First-principles data

[DFT (PBEsol)] Mo4S5TeSe2 (Pm) (remark: doubtful: it includes the strain energy of another functional's geometry): mixing energy relative to Mo4S5Se3 and Mo4S5Te3 in the Pm structure = 0.833 meV atom⁻¹
[DFT (PBEsol)] monoclinic ordered MoS1.25Te0.5Se0.25 (#6) (remark: doubtful: it includes the strain energy of another functional's geometry): mixing energy relative to Mo4S5Se3 and Mo4S5Te3 in the Pm structure = -8.064 meV atom⁻¹